First-principles data

| crystal | case | method | remark | E<sub>removal</sub> (easiest site found, any ligands from the surface) [eV] |
|---|---|---|---|---|
| S-covered Ru(10-10) at a coverage of 6.5 S atoms/nm², starting from the clean surface | removal of one surface atom as Ru(g), 0.92 nm² cell | RPBE//r2SCAN+rVV10 | not checked against measurements; an upper bound; r2SCAN+rVV10's magnetism here may be an artefact | 6.73 |
| Ge(100)-(2×1) with each dimer capped by two Cl, one per atom, plus 12.5 adsorbed O per nm² | removal of one surface atom as GeO(g), 1.28 nm² cell | RPBE//r2SCAN+rVV10 | not checked against measurements; a rebuilt layer, which a real surface needn't reach; an upper bound | 2.34 |
| diamond(100)-(2×1), with one H on each dimer atom, after adsorbing 1.0 O per nm² | removal of one surface atom as CH(g), 1.01 nm² cell | rev-vdW-DF2//r2SCAN+rVV10 | not checked against measurements; a rebuilt layer, which a real surface needn't reach; an upper bound | 8.47 |
| initially bare amorphous HfO2, after adsorbing 10.0 HCl per nm² | removal of one surface atom as H2O(g), 1.20 nm² cell | HSE06//r2SCAN+rVV10 | not checked against measurements; a rebuilt layer, which a real surface needn't reach; an upper bound; one patch of a glass that a learned potential made | 0.85 |
| Cl/Si(111), coverage 10.4 Cl nm⁻², adsorbed on the clean 2×2 adatom/rest-atom reconstruction | removal of one surface atom as SiCl2(g), 1.53 nm² cell | RPBE//r2SCAN+rVV10 | not checked against measurements; a rebuilt layer, which a real surface needn't reach; an upper bound | 0.90 |
| initially bare W(100), after adsorbing 5.0 F per nm² | removal of one surface atom as WF4(g), 0.80 nm² cell | rev-vdW-DF2//r2SCAN+rVV10 | not checked against measurements; an upper bound; r2SCAN+rVV10's magnetism here may be an artefact | 7.76 |
| bare tetragonal SrTiO<sub>3</sub>(001), SrO-ended, after 0.8 O per nm² were each replaced by 2 F | removal of one surface atom as SrF2(g), 1.21 nm² cell | HSE06//r2SCAN+rVV10 | not checked against measurements; an upper bound | 4.91 |
| initially clean GaAs(110) with 4.4 adsorbed HCl molecules per nm² | removal of one surface atom as AsCl3(g), 1.35 nm² cell | HSE06//r2SCAN+rVV10 | not checked against measurements; an upper bound | 5.38 |
| Br-covered Rh(100) at a coverage of 7.0 Br atoms/nm², starting from the clean surface | removal of one surface atom as Rh(g), 1.15 nm² cell | RPBE//r2SCAN+rVV10 | not checked against measurements; an upper bound; its electronic state is in doubt; r2SCAN+rVV10's magnetism here may be an artefact | 4.79 |
| SiO<sub>2</sub>(101) (α-cristobalite, starting termination 4.9 F/nm², then O → 2 F at 1.8 sites/nm²) | removal of one surface atom as SiF4(g), 1.63 nm² cell | RPBE//r2SCAN+rVV10 | not checked against measurements; an upper bound | 1.31 |
| initially bare 4H-SiC(11-20) after adsorption of 14.9 S per nm² | removal of one surface atom as Si(g), 1.07 nm² cell | rev-vdW-DF2//r2SCAN+rVV10 | not checked against measurements; a rebuilt layer, which a real surface needn't reach; an upper bound | 5.41 |
| initially clean InP(110) after adsorption of 12.2 I atoms per nm² | removal of one surface atom as InI3(g), 1.47 nm² cell | RPBE//r2SCAN+rVV10 | not checked against measurements; a lower structure may exist; a rebuilt layer, which a real surface needn't reach; an upper bound | -0.97 |
| initially bare ZrN(100), after adsorbing 14.3 O per nm² | removal of one surface atom as Zr(g), 0.84 nm² cell | RPBE//r2SCAN+rVV10 | not checked against measurements; a rebuilt layer, which a real surface needn't reach; an upper bound; the slab may be too thin | 10.50 |
| GaN(0001) with every outermost Ga singly capped (OH:H<sub>2</sub>O = 3:1), after adsorptive uptake of 1.0 HF nm⁻² | removal of one surface atom as NH3(g), 1.05 nm² cell | rev-vdW-DF2//r2SCAN+rVV10 | not checked against measurements; a rebuilt layer, which a real surface needn't reach; an upper bound; the polar slab has an unscreened field; the starting surface has a lower form | 1.12 |
| hydroxylated monoclinic ZrO<sub>2</sub>(001), with 7.5 bridging OH per nm², after replacing 5.6 OH per nm² by Br | removal of one surface atom as ZrBr4(g), 1.07 nm² cell | HSE06//r2SCAN+rVV10 | not checked against measurements; an upper bound | 2.19 |
| HCl-adsorbed a-InGaZnO<sub>4</sub> (7.7 HCl/nm², initially bare surface) | removal of one surface atom as InCl3(g), 1.16 nm² cell | HSE06//r2SCAN+rVV10 | not checked against measurements; a rebuilt layer, which a real surface needn't reach; an upper bound; one patch of a glass that a learned potential made | 3.00 |